Calculated properties

ZnAl2Si2 (Cmcm) by r²SCAN -> volume 17.7 Å³/atom